First-principles data

## ordered K₀.₅Rb₁.₅ZnSe₂ (Cm)
r²SCAN+D3(BJ) results
energy of mixing from K2ZnSe2 and Rb2ZnSe2 in the Ibam structure: 3.171 meV/atom